First-principles data

monoclinic Cu5Ag [P2/m] | PBEsol | volume: 12.3 Å³ per atom